First-principles data

Within HSE06, Ti on Si's site near the interface of SiO2 on Si3N4 (1.1 Å into the amorphous SiO2 from interface 2, at a site bonded to 1 N + 3 O) (remark: one site in one model; this method missed its lab check) is found to have a vertical transition level relative to the a-Si3N4 valence band maximum, q = 0 → -1 of 3.91 eV, a Franck-Condon relaxation energy in charge state -1 after the vertical transition from 0 of 1.11 eV, a vertical transition level relative to the a-Si3N4 valence band maximum, q = -1 → 0 of 1.71 eV, a Franck-Condon relaxation energy in charge state 0 after the vertical transition from -1 of 1.08 eV and an offset ΔQ of the potential energy minima in the configuration coordinate diagram, 0/-1 of 2.1 amu^½ Å.